Computed values

When In2AlGa5O12 [P1] is calculated with GGA-PBE, the direction-averaged hole mass mh (harmonic mean) is 3.485 m₀ and the mixing enthalpy with respect to Cm InGa3O6 and Cm InAl3O6 is 2.363 meV per atom. We ran r²SCAN on Al2InB3As6 [Cm] and found that its direction-averaged hole mass mh (harmonic mean) is 0.187 m₀.